adsorbed NO on rutile TiO₂(110) after chlorination to 2.6 terminal plus 2.6 bridging Cl per nm², adsorbed without dissociation, 0.87/nm² | ωB97M-V//r²SCAN+rVV10 (remark: not checked against measurements; depends on the slab's thickness) | adsorption energy (negative if bound): -0.44 eV
amorphous In-Ga-Zn-O (In:Ga:Zn = 2:3:1), O atom (bonded to 1 In and 2 Ga; 3.08 Å from the defect) at an O vacancy holding one H (charge +1; as H on metal; the missing O was bonded to 1 In and 2 Ga; nearest metals Ga at 1.8 Å, In at 1.9 Å, Ga at 2.8 Å, Ga at 3.3 Å and Ga at 3.4 Å) | DFT-r2SCAN (remark: not checked against measurements; a learned potential made the glass; without the cell's charged background, about 0.2 eV higher per unit of positive charge; with the core hole its sign may differ) | initial-state O 1s binding-energy shift (relative to its element's mean in the defect-free film): 0.10 eV | initial-state O 1s binding-energy shift (relative to the same atom without the defect): 0.13 eV
4H-SiC(0001̄) with a monolayer of H (one on each outermost C atom), etch step (*Si)CH3 + *Si-H → *Si-*Si + CH4(g) (CH4 leaving, with a neighbour's H; once the site has reacted with 2 H2), 0.98 nm² surface cell | HSE06-D3(BJ)//r²SCAN+rVV10 (remark: r2SCAN+rVV10 missed its lab check on barriers; on the hexagonally stacked one of this polytype's two terraces) | activation barrier: 1.51 eV
H/Si(110) at a coverage of one H on every top-layer Si atom, etch step (*Si)(*SiH)2SiF + H2O2(g) → (*Si)(*SiH)SiF(OH) + *SiH(OH) (H2O2 breaking the Si-Si chain bond), 1.25 nm² surface cell | r²SCAN+rVV10 (remark: its k-points omit Γ, so the gap may be too wide) | highest occupied level of the slab (before the step, relative to vacuum): -5.45 eV | lowest unoccupied level of the slab (before the step, relative to vacuum): -3.37 eV | highest occupied level of the slab (after the step, with any gaseous product gone, relative to vacuum): -5.22 eV | lowest unoccupied level of the slab (after the step, with any gaseous product gone, relative to vacuum): -3.16 eV
hexagonal La₂O₃ (P3̄m1), C on the O site, M_tot = 0 μ_B at q = +4, M_tot = 1 μ_B at q = +3, metastable state at q = +3 | DFT-HSE06 (remark: it has rearranged away from the named sites; one charge is never the lowest (negative U); an unsure charge correction; the host also self-traps holes; such values missed their lab check) | emission width at 0 K (hole capture at charge +3): 0.57 eV
HF attack on a Si(OH)F₂-OSiH₃ cluster representing SiO₂ with Si–O bond rupture in aqueous medium, without additional explicit water molecules, etchant 1 mol L⁻¹, associative route | DLPNO-CCSD(T)/CBS//B3LYP-D4 plus ωB97M-V/SMD solvation (remark: this method missed its lab check) | Gibbs energy of the reactant complex relative to the separated reactants (25 °C): 10.5 kJ/mol | Gibbs energy of the first transition state relative to the separated reactants (Si-F forms and H transfer, 25 °C): 107.5 kJ/mol | Gibbs energy of the first intermediate relative to the separated reactants (adduct, 25 °C): 6.7 kJ/mol | Gibbs energy of the second transition state relative to the separated reactants (H transfer, 25 °C): 102.7 kJ/mol | Gibbs energy of the second intermediate relative to the separated reactants (adduct, 25 °C): 23.8 kJ/mol | Gibbs energy of the product complex relative to the separated reactants (25 °C): 2.4 kJ/mol
non-crystalline MgSiO₃, one Ar atom, at one cell's bottleneck, in a ring of 3 Mg, 3 Si and 6 O atoms, centred 1.05 Å from the nearest atom of the undisturbed glass, closest contact Ar to Mg 2.29 Å | r²SCAN+rVV10 (remark: not checked against measurements; a learned potential made the glass; bonds of the glass change; a lower path may be missing) | barrier to permeation (highest point of the easiest path through the glass, relative to the free gas): 3.82 eV | barrier to diffusion (highest point of the easiest path through the glass, relative to the lowest site): 3.64 eV | zero-point correction to the barrier to permeation: 0.04 eV
(100)-oriented β-ZrF₄ surface, ligand transfer F* + SiCl4 → Cl* + SiFCl3, which hands Cl to a top Zr atom (originally bonded to 6 F; already with 2 Cl in place of as many F), 1.54 nm² surface cell | HSE06-D3(BJ)//r²SCAN+rVV10 (remark: not checked against measurements) | adsorption energy before reaction (negative if bound): -0.62 eV | reaction energy (from the separated reactants to the adsorbed products, before desorption): 0.23 eV
amorphous InGaZnO₄ with 6.9 OH/nm², band of the O-H stretch of OH bonded to Al and Zn (one mode per cell) at the reacting site after the step O-AlCl2* + H2O → O-AlCl(OH)* + HCl (earlier: AlCl3 monomer binds at O-H and loses Cl as HCl), cell area 1.2 nm² | rev-vdW-DF2 (remark: not checked against measurements; one small patch, and a learned potential made the glass; the product may have lower forms) | infrared intensity (per cell, field normal to the surface): 0.5 km/mol
ordered Hf₀.₅Zr₀.₅O₂ (Cmmm), K on the Zr site, Δμ_i = 0 for all elements, relative to the elemental phases | DFT-HSE06 (remark: a hybrid suits this metal reservoir poorly; not checked against measurements) | formation energy with Fermi level in mid gap: 8.83 eV | most stable charge with Fermi level in mid gap: -3 e | formation energy with Fermi level at valence band top (charge +1): 12.82 eV | formation energy with Fermi level at valence band top (charge 0): 13.66 eV | formation energy with Fermi level at valence band top (charge -3): 16.86 eV
the gas-phase dissociative electron attachment e⁻ + TeCl(NHtBu) → TeCl⁻ + NHtBu | CCSD(T)//ωB97X-D3(BJ) (remark: not checked against measurements) | thermochemical threshold energy at 0 K: -0.03 eV
bare WC(0001), ending in W, ordered monolayer of the carboxylic acid C5H10O2 (R-COOH → RCOO* + ½ H2, R = butyl), molecules packed at 4.55 per nm², 1 to a cell | BEEF-vdW on rev-vdW-DF2 geometries (remark: this kind of calculation missed its lab check; such changes were mostly too negative; a carboxylate has bent over, and binds through its carbon too) | change in work function on coating: -0.60 eV
wurtzite AlN (P6₃mc), Ti on the Al site adjacent to Zr on the Al site, charge +1, spin 1/2, about Cs symmetry, nucleus: Al with 4 N at 1.87 to 1.90 Å, 2.96 Å from the atom with the most spin, mean of 2 alike | DFT-HSE06 (remark: the isotropic part lacks core polarization) | isotropic ²⁷Al hyperfine coupling a: 3.53 MHz | axial ²⁷Al hyperfine coupling b (A∥ = a + 2b): 0.62 MHz
W2 supported on trimethylsilylated α-cristobalite SiO₂(101) with OSiMe3 and OH surface densities of 2.4 and 2.4 nm⁻², respectively, lowest-energy structure found, unreacted with the surface | rev-vdW-DF2 (remark: the same calculation in r2SCAN+rVV10 missed its lab check; may include a change of the surface itself; an atom lies within the surface; rests on an intact structure that is metastable against reacting with the surface) | binding energy per atom against isolated adatoms (positive if bound): 2.75 eV | energy to detach one atom as an isolated adatom: 5.49 eV | energy per atom relative to the bulk metal: 5.50 eV | binding energy per atom against free atoms (positive if bound): 3.23 eV
aqueous-phase reaction Si(OSiH₃)₂F-OSiH₃ + H2O (+ CH3COOH) breaking the Si-O bond (cluster model of SiO₂), associative attack at 1 molar etchant, with 3 more water molecules included explicitly | LC-ωPBE-D3(BJ)/SMD//B3LYP-D4 (remark: this method missed its lab check) | Gibbs energy of the reactant complex relative to the separated reactants (25 °C): 29.1 kJ/mol | Gibbs energy of the first transition state relative to the separated reactants (Si-O forms, 25 °C): 50.6 kJ/mol | Gibbs energy of the intermediate relative to the separated reactants (adduct, 25 °C): 38.8 kJ/mol | Gibbs energy of the second transition state relative to the separated reactants (Si-O breaks and 2 H transfers, 25 °C): 58.9 kJ/mol | Gibbs energy of the product complex relative to the separated reactants (25 °C): 29.6 kJ/mol
As dangling bond (backed by one As, one Ga and one In) with added Cl near the interface of Al₂O₃ on As-terminated In₀.₅Ga₀.₅As(001), 1.3 Å from interface 2 on the In₀.₅Ga₀.₅As side, bottom As-terminated In₀.₅Ga₀.₅As(001) surface in contact with Al₂O₃ | DFT-HSE06 (remark: one site in one model; the passivant doesn't stay bonded at the defect; the defect moves or rebonds away from this site) | net spin moment (charge state -1): 1 μB | length of the Cl atom's shortest bond, to Al (charge state -1): 2.323 Å | intrinsic atomic orbital (IAO) charge of the Cl atom (charge state -1): -0.30 e | largest Hirshfeld spin of one atom, on As (charge state -1): 0.63 μB
amorphous SiO₂ with an orthorhombic Hf₀.₅Zr₀.₅O₂(100) overlayer, O atom (bonded to 2 Si at 1.69 to 1.74 Å, 1 Hf at 2.58 Å and 1 Zr at 2.61 Å; 3.3 Å from the defect's centre; 0.3 Å into the amorphous SiO2 from the interface) at an O vacancy with added Cl (charge +3; 0.5 Å into the amorphous SiO2 from the interface) in a stack | HSE06 ΔSCF (remark: atoms' shifts narrowly missed their lab check; one small model of the interface; the alloy is an ordered stand-in) | core-level O 1s binding-energy shift (relative to the same atom without the defect): 0.62 eV
beta-Si3N4 (P63/m), Ge on Si's site next to P on Si's site, net spin 0 μB at charge +1 and 1 μB at charge 0 | HISS (remark: one charge is never the lowest (negative U)) | mass-weighted displacement ΔQ between the charge states (+1/0): 2.45 amu^½ Å | largest displacement of an atom between the charge states (+1/0): 0.23 Å
the reaction Ru(chd)(CO)3* → Ru(cyclo[CH2CHCHCHCHCH])(CO)3* + H* on Ru/Si-terminated CsCl-type RuSi(110), chd: 1,3-cyclohexadiene | harmonic transition-state theory on RPBE//rev-vdW-DF2 (remark: an adsorbate's ring lies on the surface, and has nearly left its metal; the barrier may be too low, as DFT didn't follow the whole path; the barrier may be far too high, as the path may not begin at the reactant's lowest pose) | log10 of the backward rate constant in s⁻¹ (300 °C, per site at unit coverages): 9.3
substitutional S on the site of a threefold N with three Ga neighbours, near an interface of SiO₂ on polar GaN, 1.1 Å deep in GaN, interface 2, N-face (0001̄) GaN/SiO₂ | DFT-HSE06 (remark: one site in one model) | net spin moment (charge state +2): 0.00 μB | length of the S atom's shortest bond, to Ga (charge state +2): 2.215 Å | intrinsic atomic orbital (IAO) charge of the S atom (charge state +2): -0.15 e
one excess Nb atom in hydrogenated a-SiN at 20 at.% H, q = +2, midgap Fermi level, mean over the most stable site in each supercell | DFT-r2SCAN (remark: not checked against measurements; the glass is a bond-switching model) | solution energy (against bulk Nb): 2.54 eV | solution energy (against a free Nb atom): -3.88 eV
c-In₂O₃, N on the O site adjacent to Ti on the In site, q = +1, S = 1/2, 6-fold coordinated In site with a mean O–In distance of 2.19 Å, approximate C1 symmetry | PBEsol on HSE06 geometries (remark: this charge is never the stable one) | net spin on all the In atoms: 0.01 electrons | net spin on all the N atoms: 0.70 electrons | net spin on all the O atoms: 0.31 electrons | net spin on all the Ti atoms: -0.02 electrons
zirconium diffusion in bulk body-centered cubic molybdenum | DFT-PBEsol (remark: the same calculation in r2SCAN missed its lab check) | activation energy including any defect formation: 4.17 eV
amorphous InZnO_x (In/Zn = 5/1), In atom (neighbours O at 2.06, 2.18 and 2.18 Å; H at 1.71 Å; nearest metal In at 3.39 Å; 1.71 Å from the defect) at interstitial H (charge -1; as H on metal; nearest metals In at 1.7 Å, In at 2.5 Å, In at 3.1 Å, In at 3.3 Å and In at 3.4 Å) | r²SCAN ΔSCF (remark: not checked against measurements; a learned potential made the glass; usually not the lowest form at this charge; includes a lasting rearrangement of the glass; without the cell's charged background, about 0.2 eV higher per unit of positive charge) | core-level In 3d binding-energy shift (relative to its element's mean in the defect-free film): -0.06 eV